First-principles data

wurtzite gallium(III) nitride, nearest-neighbor Zn_Ga–Zn_Ga pair, charge -1, spin 1/2, about Cs symmetry, nucleus: N with 2 Ga at 1.92 to 1.93 Å and 2 Zn at 2.06 to 2.07 Å, with the most spin | r²SCAN on HSE06 geometries | ¹⁴N NQCC: 2.91 MHz | spin-up minus spin-down electron count in the atom's Voronoi cell: 0.441 electrons
2H-aluminium nitride, nearest-neighbor Ge_Al–Si_Al pair, charge -1, spin 1/2, about Cs symmetry, nucleus: N with 4 Al at 1.87 to 1.91 Å, 3.39 Å from the atom with the most spin, mean of 2 alike | r²SCAN on HSE06 geometries (remark: this charge is never the stable one) | ¹⁴N NQCC: -0.15 MHz | spin-up minus spin-down electron count in the atom's Voronoi cell: 0.034 electrons
h-BN (P63/mmc), Be on B's site next to C on N's site, at the measured lattice, charge 0, spin 1, about C2v symmetry, nucleus: N with 2 B at 1.41 to 1.42 Å and 1 Be at 1.51 Å, 2.75 Å from the atom with the most spin, mean of 2 alike | r²SCAN on HSE06 geometries (remark: the ground state is unsure) | ¹⁴N NQCC: -1.79 MHz | spin-up minus spin-down electron count in the atom's Voronoi cell: 0.047 electrons
beta-Si3N4 (P63/m), Ag on Si's site, charge -1, spin 1, about Cs symmetry, nucleus: N with 3 Si at 1.72 to 1.74 Å, 4.62 Å from the atom with the most spin | r²SCAN on HSE06 geometries | ¹⁴N NQCC: -1.99 MHz | spin-up minus spin-down electron count in the atom's Voronoi cell: 0.052 electrons